With RPBE on r²SCAN geometries, we obtain for substitutional Mg on the Ta site in amorphous TaB₂ (arithmetic mean over sites) (remark: not checked against measurements; a learned potential made the glass; sites were chosen for an easy hop of the host's atom) a binding energy to a neighboring Ta vacancy (positive = attractive) of 0.08 eV, a ΔE‡ for the hop into a neighboring Ta vacancy of 0.75 eV and an E_a(vacancy hop) − E_a(Ta self-hop), from barrier difference minus vacancy binding of -1.43 eV. Calculations on a 5-atom Ru cluster on α-cristobalite SiO2(101) with 4.9 NH2 per nm² (unreacted with the surface) with GGA-PBEsol (remark: the same calculation in r2SCAN+rVV10 missed its lab check; may include a change of the surface itself; an atom lies within the surface; the surface is metastable, as it has a lower form; the flat form isn't level) yield an energy of the heaped or upright form relative to the flat-lying form of -2.39 eV. With r²SCAN ΔSCF on r²SCAN+rVV10 geometries, we obtain for a Cl atom (in Cl3Hf; bonded to Hf) of reacted HfCl4 (split into Cl3Hf (on Ga and O) and Cl (on Ga)) on bare β-Ga₂O₃ (010) surface (adsorbed at an areal density of 0.73/nm²) (remark: its lab check passed, but had no case like this; the surface is metastable, as it has a lower form; other products may be lower) a Cl 2p3/2 binding energy (referenced to the vacuum level of the adsorbate-free surface, calibrated to one measured line) of 203.72 eV. With HSE, we obtain for Mg on Si's site next to interstitial C in 4H-SiC [P63mc] (on the quasi-cubic site of Si, net spin 1 μB at charge -1 and 0 μB at charge -2) (remark: such values missed their lab check) a Franck–Condon energy E_FC in final charge state -1, from the ground-state geometry of initial charge state -2 of 0.51 eV, a mean number of phonons emitted (Huang–Rhys factor) on relaxing in charge state -1 from the charge -2 geometry of 6.9, an effective phonon frequency ħΩ for charge state -1 in the -1/-2 configuration coordinate diagram of 68 meV, a Franck–Condon energy E_FC in final charge state -2, from the ground-state geometry of initial charge state -1 of 0.50 eV, a mean number of phonons emitted (Huang–Rhys factor) on relaxing in charge state -2 from the charge -1 geometry of 6.8 and an effective phonon frequency ħΩ for charge state -2 in the -1/-2 configuration coordinate diagram of 69 meV. With G0W0@ωB97X-D3(BJ)//ωB97X-D3(BJ), we obtain for gaseous WPhCl5 (name: pentachloro(phenyl)tungsten) (remark: not checked against measurements) a binding energy of occupied level 1, counted from the highest, with levels of like energy grouped of 9.2 eV, a binding energy of occupied level 2, counted from the highest, with levels of like energy grouped of 9.5 eV, a binding energy of occupied level 3, counted from the highest, with levels of like energy grouped of 10.4 eV, a binding energy of occupied level 4, counted from the highest, with levels of like energy grouped of 11.0 eV, a binding energy of occupied level 5, counted from the highest, with levels of like energy grouped of 11.7 eV and a binding energy of occupied level 6, counted from the highest, with levels of like energy grouped of 12.2 eV. Calculations on the gas-phase metathesis (C5H5)2MoH2 + TiCl₄ → (C5H5)2MoHCl + TiHCl₃ with PW6B95-D3(BJ)//ωB97X-D3(BJ) (remark: not checked against measurements) yield an enthalpy change from reactants to products at 298 K of 107.9 kJ mol⁻¹. Calculations on an O atom (bonded to 4 In; 2.79 Å from the defect) at interstitial H (charge -1; as a hydroxyl; nearest metals Zn at 2.5 Å, In at 2.7 Å, Zn at 2.7 Å, Zn at 2.8 Å and In at 3.1 Å) in a-InGaZnO (In:Ga:Zn = 2:1:3) with HSE06 on r²SCAN geometries (remark: such values missed their lab check; a learned potential made the glass; metals trap two of the electrons, and in HSE06 such forms are almost never as stable as charge +1; includes a lasting rearrangement of the glass) yield a ¹⁷O quadrupolar coupling constant C_Q of 2.52 MHz. With LAK with a full core hole on r²SCAN geometries, we obtain for an O atom (neighbours Zn at 1.91 Å (which has 4 O), In at 2.07 Å (4 O), In at 2.20 Å (5 O); 2.87 Å from the defect) at an O vacancy (charge 0; the missing O was bonded to 3 In; nearest metals In at 1.8 Å, In at 1.9 Å, In at 2.3 Å, Ga at 3.2 Å and Zn at 3.6 Å) in a-InGaZnO₄ (low density, 4.75 g/cc) (broadened by 1 eV, energy scale aligned to the experimental peak of ZnO) (remark: such values missed their lab check; a learned potential made the glass) an oxygen K-edge XAS onset (0.25 Mb cross-section threshold) of 530.44 eV, an O K-edge XAS intensity-weighted average energy (IWAE, 528–548 eV) of 538.23 eV, a X-ray absorption peak energy E_p (O K edge, 1st of 3 peaks) of 534.4 eV, a position of the 2nd of 3 oxygen K-edge absorption peaks of 538.5 eV and an E_peak (O K-edge absorption, peak 3 of 3) of 543.2 eV.